Calculated properties

compound & symmetry & functional & result \\
\hline
KPrP$_4$O$_{12}$ & P2$_1$, No. 4 & DFT (r2SCAN) & electron effective mass 0.61 electron masses \\
Cs$_2$AlPu$_3$O$_{12}$ & R$\bar{3}$m, No. 166 & hybrid DFT (HSE06) & theoretical least direct gap 2.60 eV \\
La$_2$B$_3$Br & P$\bar{6}$m2, No. 187 & DFT (r2SCAN) & states at the Fermi level per eV per atom of its element (La 5d) 0.89; states at the Fermi level per eV per atom of its element (La 4f) 0.15; states at the Fermi level per eV per atom of its element (B 2p) 0.099; states at the Fermi level per eV per atom of its element (Br 4p) 0.022 \\
HgVO$_3$ & P$\bar{1}$, No. 2 & r2SCAN+rVV10 & hole mass (at 5° from a) 0.44 m_e; hole mass (at 6° from b) 2.9 m_e \\
Ca$_2$RuRhSi$_2$ & P$\bar{4}$m2, No. 115 & DFT (r2SCAN) & states at the Fermi level 0.47 per eV per atom \\
K$_4$Ce$_3$HfSe$_8$ & R$\bar{3}$m, No. 166 & r2SCAN+rVV10 & mean Bader charge (K) 0.79 e; mean Bader charge (Ce) 1.75 e; mean Bader charge (Hf) 2.03 e; mean Bader charge (Se) -1.31 e \\
La$_3$Pt$_2$Sn$_4$ & C2/m, No. 12 & DFT (r2SCAN) & theoretical band gap with spin-orbit coupling 0.00 eV \\
LaScPd$_2$Ge$_2$ & P$\bar{3}$m1, No. 164 & DFT (r2SCAN) & shear modulus 51.7 GPa; Young's modulus 134 GPa; Poisson ratio 0.29; density 7.52 g/cm³; hydrostatic bulk modulus 105 GPa; universal anisotropy index 0.57 \\